HSE06 gives scandium(III) sulfide [C2/c] a theoretical E_gap of 1.9 eV. When Sc2S3 (Fddd) is measured, the band gap is 2.8 eV. HSE06 gives ordered In0.625Al0.375N [Cm] a theoretical E_gap of 1.6 eV. HSE06 gives Ti4Pt4Sn3Si [P-43m] a theoretical E_gap of 1.3 eV. r2SCAN predicts that In3AgP2Se2 [P-4m2] has a theoretical E_gap of 0.4 eV. HSE06+D3(BJ) predicts that OsHBr6 [C2/m] (at 8 GPa) has a theoretical E_gap of 0.0 eV. HSE06 gives ordered Sr0.8Ca0.2O [I4/m] a theoretical E_gap of 4.9 eV. HSE06 gives Al2GaIn3P2As4 [P1] a theoretical E_gap of 1.6 eV. HSE06 predicts that ordered Si0.5Ge0.3Sn0.2 [R3m] (at 4 GPa) (remark: doubtful) has a theoretical E_gap of 0.2 eV.